First-principles data

Task: estimate the rev-vdW-DF2 result for Ir(acac)3* + O* → Ir(acac)2* + CH3C(O)2CHC(CH3)O* on Ir(100) (acac: acetylacetonate) (remark: the saddle is only one stage's, and another may be higher; DFT didn't follow the whole path).
Answer: Ir-O bond length in the transition state (breaking bond) 2.06 Å, C-O bond length in the transition state (forming bond) 2.75 Å, transition-state imaginary-mode wavenumber with immobile slab atoms, sign dropped 169 cm-1, q_Bader(ads) at the TS -0.95 e and change in forward activation energy on including zero-point energy -0.03 eV